[PBEsol] VMoPt4 (Pmmm) (remark: without LO-TO splitting): top zone-centre optical mode = 232 cm^-1
[HSE06] Ba2AgCuSb2 (P-6m2), on the lattice of Ba2AgCuAs2 (remark: without LO-TO splitting): top zone-centre optical mode = 219 cm^-1
[PBEsol] Cd2Hg4STe5 (P3m1), uniaxially strained by +1% along [1-100] (remark: without LO-TO splitting): top zone-centre optical mode = 260 cm^-1
[r²SCAN+rVV10] HPbSeCl (C2/m), (001) in-plane biaxial strain of +3% (remark: without LO-TO splitting): top zone-centre optical mode = 2381 cm^-1